Simulation summary

[transition-state theory on rev-vdW-DF2//r2SCAN+rVV10] clean Co(0001) surface, reaction [C4H10O3P]* + Ru(tmm)(CO)3 → [C4H10O3P]Ru(tmm)(CO)2* + CO (Ru(tmm)(CO)3 = tricarbonyl(trimethylenemethane)ruthenium) at a full inhibitor layer of butylphosphonic acid (bound by BuPO3H2 → PC4H10O3* + ½ H2; 5.4 per nm²), less one molecule per cell,, 1.47 nm² cell, gas at 10 Pa (remark: not checked against measurements; a spectator ligand has slipped on or left its metal; an unconfirmed saddle; other bonds change too; the top may be a constrained point on the way into the layer; with estimated vibrations): log10 of the net rate per site in s⁻¹ at 150 °C, for this reaction in the absence of competing ones = -37.1, log10 of the net rate per site in s⁻¹ at 250 °C, for this reaction in the absence of competing ones = -30.3, log10 of the net rate per site in s⁻¹ at 350 °C, for this reaction in the absence of competing ones = -25.6